First-principles data

Within PET-OMAD-S+D3(BJ) (machine-learned potential), Mg2Zn2SSe3 (Fmm2) (m/n superlattice, m = 3, n = 3) is found to have a volume of 22.6 Å³ per atom.